Computed values

crystal  space group  system  theory  remark  result  lab value
hexagonal close-packed lead  -  initial structure: C2/m  r2SCAN  -  DOS near E$_F$ (about ±0.2 eV) 0.529 states/eV per atom; average v$_F$ 12.09 10⁵ m/s; isotropic shear modulus μ (Hill approximation) 11.15 GPa; modulus of elasticity (Hill average) 30.89 GPa; VRH Poisson's ratio 0.385; v$_L$ (polycrystal) 2.314 km s⁻¹  Pb (Fm-3m): shear modulus = 5.5 GPa (typical value), Young's modulus = 16 GPa (thin rod), Poisson's ratio = 0.42 (polycrystal, 300 K), longitudinal speed of sound = 1.96 km/s (298 K)
AlLa$_3$Zn$_2$  P4/mmm  -  optB88-vdW  doubtful: it includes the strain energy of another functional's geometry  formation energy -0.36 eV per atom  -
HgO$_3$Pb  R3c  -  PBEsol  -  elastic constant C$_{44}$ 42.58 GPa; Γ-point frequency of the computational cell's topmost phonon branch 546.1 cm⁻¹; VRH Poisson's ratio 0.340; v$_L$ (polycrystal) 4.125 km s⁻¹; transverse elastic wave velocity in the polycrystal 2.031 km s⁻¹; Θ$_D$ (elastic) 281.2 K  -
ordered SrTe$_{0.25}$Se$_{0.75}$  R$\bar{3}$m  -  r2SCAN+D3(BJ)  -  calculated band-gap energy 2.14 eV  -
Br$_4$MgV  P2/m  -  rVV10  -  Γ-point frequency of the computational cell's topmost phonon branch 271.0 cm⁻¹; largest atomic spin magnetic moment 2.655 μB  -
Hg$_3$Mn$_3$Se$_4$Te$_2$  P3m1  -  PBEsol  not the ground state  formation energy -0.11 eV per atom  -
K2CaTiS4  P2/m  -  BEEF-vdW  -  formation energy -1.55 eV per atom  -
tetragonal silver gallium sulfide  -  +2.4% axial strain in the [110] direction  AM05  -  lowest zone-center optical phonon frequency (negative if imaginary) 34.70 cm⁻¹  -